Crystal & Space group & Case & Theory & Result \\
\hline
orthorhombic CaEr6Ir2Po2 & Imm2 & - & r²SCAN & density 10.18 g/cm³; energy above competing phases 74 meV/atom; states at Fermi level 0.63 per eV per atom \\
rhombohedral Al6Ca2Mg2Pd6Pt3 & R-3m & - & PBE & density 7.66 g/cm³; energy above competing phases 54 meV/atom; cohesive energy 4.34 eV/atom; states at Fermi level 0.41 per eV per atom \\
hexagonal Fe2Ni3Th & P6/mmm & - & r²SCAN & density 9.92 g/cm³; energy above competing phases 90 meV/atom; cohesive energy 5.03 eV/atom; states at Fermi level 0.71 per eV per atom \\
rhombohedral Fe3MoO8Zn2 & R-3m & - & r2SCAN+U & density 5.59 g/cm³; energy above competing phases 2 meV/atom \\
triclinic Ge4SnTe5 & P1 & - & r2SCAN+rVV10 & density 6.15 g/cm³; cohesive energy 3.30 eV/atom \\
RbFeCuAs2 & I-4m2 & - & r²SCAN & density 5.19 g/cm³; cohesive energy 3.35 eV/atom; states at Fermi level 0.48 per eV per atom \\
monoclinic F6LaLu & C2 & - & r²SCAN & density 7.19 g/cm³; energy above competing phases 46 meV/atom; cohesive energy 6.10 eV/atom \\
tetragonal Fe2Sb2Sr & I4/mmm & - & r²SCAN & density 6.05 g/cm³; energy above competing phases 140 meV/atom; cohesive energy 3.58 eV/atom; states at Fermi level 0.08 per eV per atom \\
tetragonal Ni2Te2Zr & I-42d & - & r²SCAN & density 7.22 g/cm³; cohesive energy 4.55 eV/atom \\
triclinic BCuP2Se6 & P1 & - & r2SCAN+rVV10 & density 4.48 g/cm³; cohesive energy 3.45 eV/atom \\
cubic Ba2NiO6Po & Fm-3m & - & r2SCAN+U & density 7.51 g/cm³ \\
monoclinic C2CaLiN & Cm & - & PBEsol & density 2.25 g/cm³ \\
monoclinic Co5Li4O10 & C2/m & - & r²SCAN & density 5.01 g/cm³; energy above competing phases 10 meV/atom; cohesive energy 4.73 eV/atom; states at Fermi level 0.24 per eV per atom \\
tetragonal Fe3LiN & P4/mmm & - & r²SCAN & density 5.57 g/cm³; cohesive energy 4.09 eV/atom; states at Fermi level 0.559 per eV per atom \\
LiRuGa2 & Fm-3m & - & rev-vdW-DF2 & density 7.47 g/cm³; energy above competing phases 37 meV/atom; states at Fermi level 0.41 per eV per atom \\
hexagonal Hf7Ir3 & P63mc & - & r²SCAN & density 14.74 g/cm³; cohesive energy 7.25 eV/atom; states at Fermi level 0.82 per eV per atom \\
tetragonal Cr2O6V & P42/mnm & - & r2SCAN+U+rVV10 & density 4.84 g/cm³; states at Fermi level 0.156 per eV per atom \\
rhombohedral NaO3Os & R-3c & - & r²SCAN & density 7.95 g/cm³; energy above competing phases 14 meV/atom; cohesive energy 4.98 eV/atom \\
monoclinic MnO4PbSr & C2/m & - & r2SCAN+rVV10 & density 7.58 g/cm³; energy above competing phases 80 meV/atom; cohesive energy 5.06 eV/atom \\
monoclinic AlBe2LiS4 & Pc & - & PBE & density 2.20 g/cm³; energy above competing phases 36 meV/atom; cohesive energy 4.24 eV/atom \\
LaGeTe & P4/nmm & - & PBE & density 6.46 g/cm³; energy above competing phases 176 meV/atom; cohesive energy 4.41 eV/atom; states at Fermi level 0.85 per eV per atom \\
chalcopyrite As2BeSi & - & - & r2SCAN+rVV10 & density 4.13 g/cm³; energy above competing phases -118 meV/atom; cohesive energy 4.00 eV/atom \\
cubic Cr4FeLiSe8 & F-43m & - & r²SCAN & density 5.14 g/cm³; energy above competing phases -20 meV/atom; cohesive energy 3.73 eV/atom \\
cubic BeCrRu2 & Fm-3m & - & r²SCAN & density 9.30 g/cm³; cohesive energy 5.08 eV/atom; states at Fermi level 0.36 per eV per atom \\
tetragonal Cl12Cs4IrSb & P4/mmm & - & r2SCAN+rVV10 & density 4.01 g/cm³; energy above competing phases -12 meV/atom; cohesive energy 3.26 eV/atom; states at Fermi level 0.37 per eV per atom \\
cubic La5Mg2Rh3 & I213 & spin-paired calculation & r²SCAN & density 6.62 g/cm³; cohesive energy 4.52 eV/atom; states at Fermi level 0.75 per eV per atom \\
Gd2InGe2 & P4/mbm & - & PBE & density 8.03 g/cm³; energy above competing phases -18 meV/atom; cohesive energy 4.16 eV/atom; states at Fermi level 0.58 per eV per atom \\
rhombohedral F5Lu3SSe & R3m & - & r2SCAN+rVV10 & density 8.58 g/cm³; energy above competing phases 54 meV/atom; cohesive energy 6.05 eV/atom \\
tetragonal CoNiO2 & P4/mmm & - & r2SCAN+U+rVV10 & density 6.66 g/cm³; energy above competing phases 8 meV/atom \\
YbRe2 & P63/mmc & - & r²SCAN & density 16.75 g/cm³; energy above competing phases -118 meV/atom; cohesive energy 5.82 eV/atom; states at Fermi level 0.97 per eV per atom \\
CsAgSm2Te4 & Cmcm & no spin & PBE & density 6.03 g/cm³ \\
rhombohedral AlH6La & R-3m & - & r2SCAN+rVV10 & density 3.73 g/cm³; energy above competing phases -52 meV/atom; cohesive energy 3.19 eV/atom \\